## gas-phase reaction AgMe → Ag + Me
PBE0-D3(BJ) results
initial-state Ag-C bond length for the ligand that is lost: 2.091 Å
total Mayer-Wiberg bond order to the leaving ligand: 0.95
compliance-based force constant of the bond that breaks: 164 N/m
q_Bader(leaving ligand) in the reactant: -0.20 e
bond snapping energy (electronic, unrelaxed fragments): 205 kJ mol⁻¹